Simulation summary

Sn incorporated on the Mg sublattice (Sn$_{\mathrm{Mg}}$) (8-fold site) in ordered Mg$_{0.625}$Zn$_{0.375}$ (space group P6$_{3}$/mcm) (1 in 20) was studied in r²SCAN, where its average DOS within approximately ±0.4 eV of the Fermi level equals 0.333 states/eV per atom.

Co incorporated on the Ti sublattice (Co$_{\mathrm{Ti}}$) in TiAu$_{4}$ (space group C2/m) (1 in 6) was studied in r²SCAN, where its average DOS within approximately ±0.4 eV of the Fermi level equals 0.447 states/eV per atom, its degree of spin polarisation around E$_{F}$ equals -3.61 %, its total spin magnetic moment of the cell equals 2.433 μ_B and its maximum spin magnetic moment on a single atom equals 2.077 μ_B.

Within r²SCAN, the (11-20) CaVB$_{4}$ surface (space group P6/mmm) (6.1 Å film) is found to have a mean NN distance of 1.992 Å, a vertical distance between the film's topmost and bottommost nuclei of 5.601 Å and a minimum nearest-neighbour distance of 1.679 Å.

Br4ICl3 (space group Imm2) was studied in r2SCAN+D3(BJ), where its cell volume per atom equals 31 Å³ per atom.

Se incorporated on the Bi sublattice (Se$_{\mathrm{Bi}}$) (site 3 of 4) in BiBr (space group P-1) (1 in 16) was studied in r2SCAN+D3(BJ), where its lattice parameter a equals 4.317 Å, its lattice constant b equals 6.960 Å, its c equals 19.41 Å, its average distance from the dopant site to its 3 nearest neighbors equals 2.801 Å and its change in cell volume per atom equals -1.259 %.

Within r²SCAN, the (11-20) Ga$_{2}$Al$_{2}$NP$_{3}$ surface (space group P3m1) (5.5 Å film) is found to have an ionization potential (IP) of 5.8 eV.

A neutral Ti antisite on the Zn site (Ti$_{\mathrm{Zn}}$) (next to 4 Ni and 8 Zn) in Ti$_{2}$NiZn$_{5}$ (space group I4/mmm) (32-atom cell) was studied in r2SCAN+rVV10, where its average DOS within approximately ±0.4 eV of the Fermi level equals 0.618 states/eV per atom.

Within r2SCAN+SOC, a neutral Ag monovacancy (V$_{\mathrm{Ag}}$) in Mg$_{4}$Ag$_{2}$Cu (space group R-3m) (28-atom cell, from the pure elements) is found to have a formation energy of 0.9 eV.